TiCoZn2 (space group P21/m) by DFT (r2SCAN) → states at the Fermi level per eV per atom of its element (Ti 3d) 1.10, states at the Fermi level per eV per atom of its element (Co 3d) 0.58, states at the Fermi level per eV per atom of its element (Zn 3d) 0.017
AlCrV4 (space group C2/m, No. 12) by DFT (r2SCAN) → shear modulus 77.3 GPa, Young's modulus 191 GPa, Poisson ratio 0.23, density 5.74 g/cm³, hydrostatic bulk modulus 119 GPa, universal anisotropy index 0.22
SnI4O12 (space group P-1, No. 2) by r²SCAN+rVV10 → electron mass (at 13° from the normal to the ab plane) 0.65 m_e, electron mass (at 18° from [110]) 0.97 m_e, electron mass (at 4° from [1−10]) 1.7 m_e
Cr2NaK3Cl9 (space group P-3m1, No. 164) by r²SCAN+U+rVV10 → net magnetic moment 0.47 μB per atom